Crystal & Space group & Case & Theory & Electron work function [eV] \\
\hline
LaRh2P2 & P4/nmm & (100) surface, 12.5 Å film & r2SCAN+SOC & 3.87 \\
CoNi & Pnma & (100) surface, 8.5 Å film & r2SCAN+rVV10 & 4.84 \\
Co-Cu-Sn compound CoCu$_3$Sn$_6$ & P2$_1$/c, monoclinic & (001) slab, slab thickness = 4.6 Å & HSE & 4.36 \\
B$_3$N$_2$As & I$\bar{4}$m2, tetragonal & (100) slab, slab thickness = 4.2 Å & LAK & 4.73 \\